First-principles data

[a search for surface states (r2SCAN+rVV10)] BaYCuTe3 [Cmcm], face: (0 1 1): calculated combined extension of occupied and unoccupied surface states into the gap = 0.23 eV, calculated in-gap extent of occupied surface states above the bulk VBM = 0.23 eV, calculated band gap narrowing due to unoccupied surface states = 0.00 eV
[LDA] Mo [Im-3m]: density ρ = 10.58 g cm⁻³, energy above the convex hull of competing phases = 0 meV per atom, N(EF) = 0.60 per eV per atom [measured: density 10.2 g/cm³ (bc cubic, 293 K)]
[r2SCAN] TiPtGa [P63/mmc]: V/N = 15.3 Å3/atom
[HSE06] Mg31AuC48 [Cm]: calculated energy band gap = 0.76 eV
[r2SCAN] Sc4Ir3Zn [I4/mmm]: density ρ = 10.08 g cm⁻³, energy above the convex hull of competing phases = 15 meV per atom, cohesion energy = 5.82 eV/atom, N(EF) = 0.39 per eV per atom
[r2SCAN] LuZn3N3 [P63/mmc]: magnetization M = 0.00 μB/atom
[r2SCAN+rVV10, against HSE06's band edges] GeAs2Se4 [R-3m], interstitial Fe atom (Fe_i): position of the defect's donor level below E_CBM = 0.32 eV, defect acceptor level above the valence band edge = 0.51 eV, depth ΔE of the deepest defect level from the closer of Ec and Ev = 0.32 eV
[r2SCAN] Ho3CoSi2 [Pnma] (remark: 4f levels left out): calculated energy band gap = 0.00 eV
[r2SCAN] CaGa2 [P63/mmc]: V/N = 21.0 Å3/atom
[r2SCAN] CoRu6In [P4/mmm]: equilibrium crystal shape (ECS) elongation = 1, flatness of the equilibrium crystal shape = 1.136, average surface energy γ_avg of the Wulff particle = 2.01 J/m2, 5 nm particle formation energy = 0.464 eV/atom, sphericity of the Wulff shape = 0.92
[r2SCAN+rVV10] Ce2Sn5 [Cmmm] (remark: the magnetic order is undecided): maximum magnetic moment on an individual atom = 0.97 Bohr magnetons, saturation magnetization = 0.00 T, magnitude of the spin polarization at the Fermi level = 0.00 %, ferromagnetic stabilization energy relative to the lowest competing magnetic order = -2 meV per magnetic atom
[r2SCAN+rVV10] CaLa4N4 [I4/m]: G = 51 GPa, Young's modulus of elasticity = 128 GPa
[r2SCAN+rVV10] SrCaTiNbO6 [F-43m]: V/N = 12.2 Å3/atom
[r2SCAN+rVV10] RbSbTe2 [R-3m]: Eb (hydrogenic donor) = 3.1 meV, effective donor Bohr radius aD = 69.3 angstrom, static permittivity εs in the screened Coulomb potential of a point charge = 36.9
[r2SCAN, from the Fermi surface] Rh5InGa4 [P4/mmm]: average Drude plasma frequency = 4.78 eV
[r2SCAN+rVV10] Ag8Hg4Sn3MoSe16(021) surface [Cm]: surface energy per unit area = 0.28 J/m2
[r2SCAN] PuIn4 [Imma]: V/N = 25.4 Å3/atom
[r2SCAN] SrTa2O6 [Pnma]: depth of the hole polaron level = 2.13 eV, hole self-trapping energy = 0.817 eV
[r2SCAN] HfNb3C4 [Pm-3m], (100) surface: surface energy per unit area = 1.59 J/m2
[r2SCAN] VCr2B4(001) surface [Immm], no spin: surface energy per unit area = 3.36 J/m2
[r2SCAN] LiCa4B3N6 [Im-3m]: density ρ = 2.66 g cm⁻³, energy above the convex hull of competing phases = -40 meV per atom, cohesion energy = 5.43 eV/atom [measured: density 2.626 g/cm³ (cubic, X-ray density)]
[r2SCAN, from the Fermi surface] LaRh6AlGe3 [P-6m2]: average Drude plasma frequency = 3.05 eV
[r2SCAN] theta-Ni2Si(11-20) surface, no spin: workfunction = 5.09 eV [measured: Ni2Si (Pnma): work function 4.94 eV]
[PBE0] ZrP2O7 [Pnnm]: magnetization M = 0.00 μB/atom
[r2SCAN+rVV10] Sc3SbS(001) surface [Pnma]: surface energy per unit area = 1.32 J/m2
[RPBE] Fe2CoB2 [P4/mbm], (201) surface: E_ads(H) from RPBE = -0.34 eV, E_ads(Cl) from RPBE = -0.74 eV, RPBE adsorption energy difference E_ads(H) − E_ads(Cl) = 0.40 eV
[r2SCAN] Ti6NiC4 [C2/m]: density ρ = 4.86 g cm⁻³, energy above the convex hull of competing phases = 152 meV per atom, cohesion energy = 6.46 eV/atom, N(EF) = 0.57 per eV per atom
[r2SCAN, harmonic] Ca7PbPd8Te8O48 [P-3], element: Pb: r2SCAN-calculated lowest optical vibrational frequency at Γ (minus sign for imaginary modes) = 61 cm⁻¹, highest Γ-point phonon frequency without LO-TO splitting (r2SCAN) = 689 cm⁻¹, lowest cell-doubling phonon frequency (r2SCAN, negative if imaginary) = 45 cm⁻¹, largest-magnitude imaginary frequency in the r2SCAN phonon spectrum (shown as negative, 0 if none) = 0 cm⁻¹, phonon cutoff frequency from r2SCAN = 691 cm⁻¹, phonon DOS centroid (r2SCAN) = 390 cm⁻¹
[r2SCAN+rVV10] TbH2Br [R-3m]: V/N = 15.7 Å3/atom
[r2SCAN] BaAu2F8 [I-4]: ΔHf = -2.10 eV/atom
[r2SCAN] LaAu(210) surface [Pnma]: r²SCAN adsorption energy of H = -0.38 eV, CO adsorption energy using the regularized-restored SCAN (r²SCAN) functional = -1.51 eV, ΔE(H*) − ΔE(CO*) computed with r2SCAN = 1.13 eV
[r2SCAN] Mg2AgGa3(101) surface [Cmcm]: workfunction = 3.89 eV